DFT results

Formula  Space group  Case  Method  Energy difference ΔE with respect to the unstrained lattice [meV atom⁻¹]  avg. in-plane stress (+ = tension) [GPa]
Si2GeO6  C2  -1% biaxial strain in the (001) plane  vdW-DF2  0.793  -0.974